Simulation summary

1. bare cobalt(0001), reaction [C2H3O2]* + CoCp2 → C5H5* + [C2H3O2]Co(C5H5)* (CoCp2 = bis(cyclopentadienyl)cobalt) at a full inhibitor layer of acetic acid (bound by AcOH → C2H3O2* + ½ H2; 6.8 per nm²), less one molecule per cell,, 10 Pa gas pressure, 1.47 nm² cell: transition-state theory on rev-vdW-DF2//r2SCAN+rVV10 (remark: not checked against measurements; an unconfirmed saddle; its electronic state is in doubt; the product can fall back, so it assumes a further step that takes 1 s; with estimated vibrations) lg(r_net / s⁻¹) per site, competing pathways excluded, T = 150 °C -18.0, lg(r_net / s⁻¹) per site, competing pathways excluded, T = 250 °C -17.1, lg(r_net / s⁻¹) per site, competing pathways excluded, T = 350 °C -16.4